DFT results

LaY$_2$TaO$_7$ in Cmcm, (001) facet, Y$_2$O$_3$-terminated, with 2 O beneath, from the bulk band edges by r²SCAN → EA 1.0 eV
alpha-Al2O3 in R-3c, Zn on Al's site next to Zr on Al's site by HSE → (+1/+2) CTL above the VBM 0.12 eV, (+1/+2) CTL below the CBM 7.99 eV, (0/+1) CTL above the VBM 0.57 eV, (0/+1) CTL below the CBM 7.53 eV, (-1/0) CTL above the VBM 6.63 eV, (-1/0) CTL below the CBM 1.48 eV
HfZrO$_4$ (hafnium zirconate) in Pc, yttrium atom occupying a hafnium lattice site, an ordered alloy by r²SCAN (remark: the host may rearrange around Y_Hf(+1)) → (0/+1) CTL above the VBM -0.15 eV
La$_3$P$_2$Te in P$\bar{3}$m1, (10$\bar{1}$0) facet, terminated by La (out of LaP), with P (out of LaP) and LaTe beneath by r2SCAN+rVV10 → mean of the two principal surface stresses (tension positive) 0.4 N/m
Zr$_2$ON$_2$ in P1, silicon atom occupying a nitrogen lattice site, site 1a at 0.49 0.8 0.52, in the growth that favours it most by r2SCAN with HSE06 band edges (remark: further charges may be stable) → defect formation energy of the +3 charge state for E$_F$ at the valence band edge -0.14 eV, defect formation energy of the +2 charge state for E$_F$ at the valence band edge 2.10 eV, defect formation energy of the +1 charge state for E$_F$ at the valence band edge 3.59 eV, defect formation energy of the 0 charge state for E$_F$ at the valence band edge 6.13 eV
Ta$_2$Ru in I4/mmm, (001) facet, terminated by a half-occupied layer of Ru, with Ta beneath by r²SCAN → specific surface energy 2.6 J m⁻²
hexagonal perovskite barium vanadium trisulfide, (10$\bar{1}$0) facet, BaS-terminated, with 2 S beneath by r²SCAN → specific surface energy 0.3 J m⁻²
CaAlF$_5$ (calcium pentafluoroaluminate) in P2$_1$/c by r²SCAN → shortest Al–F bond length 1.75 Å, shortest Ca–F bond length 2.20 Å